Calculated properties

Task: estimate the DFT (PBEsol) result for ordered Mo0.5W0.5N (P-6m2).
Answer: lowest optical phonon at the zone centre (negative if imaginary) 119.0 cm⁻¹